{"compound": "VFeRuAl", "space_group": "F-43m", "method": "r2SCAN", "electron occupation of the 3p subshell per aluminum atom": 2.4, "aluminum 3p band centre (filled states only, Fermi level at zero) [eV]": -3.64}
{"compound": "NaZnAsO4", "space_group": "P6_3", "method": "r2SCAN", "electron occupation of the 3d subshell per zinc atom": 9.9, "centre of gravity of the occupied Zn 3d states with respect to the top of the valence band [eV]": -3.79, "electron occupation of the 4s subshell per arsenic atom": 0.5, "centre of gravity of the occupied As 4s states with respect to the top of the valence band [eV]": -8.22, "electron occupation of the 4p subshell per arsenic atom": 1.2, "centre of gravity of the occupied As 4p states with respect to the top of the valence band [eV]": -4.41}
{"compound": "MnPtAu6", "space_group": "C2/m", "method": "r2SCAN", "electron occupation of the 3d subshell per manganese atom": 5.4, "manganese 3d band centre (filled states only, Fermi level at zero) [eV]": -3.60, "electron occupation of the 5d subshell per platinum atom": 9.3, "platinum 5d band centre (filled states only, Fermi level at zero) [eV]": -2.42, "electron occupation of the 5d subshell per gold atom": 9.7, "gold 5d band centre (filled states only, Fermi level at zero) [eV]": -4.54}
{"compound": "ScPd7Ge2", "space_group": "I4/mmm", "method": "r2SCAN", "electron occupation of the 3d subshell per scandium atom": 1.7, "scandium 3d band centre (filled states only, Fermi level at zero) [eV]": -2.73, "electron occupation of the 4d subshell per palladium atom": 9.3, "palladium 4d band centre (filled states only, Fermi level at zero) [eV]": -3.28, "electron occupation of the 4s subshell per germanium atom": 1.4, "germanium 4s band centre (filled states only, Fermi level at zero) [eV]": -9.48}